Computed values

VO(OH)2 (space group Amm2) by r²SCAN+rVV10 => ΔEf -1.86 eV per atom
RaPdCd (space group P-62m) by PBE => ΔEf -0.42 eV per atom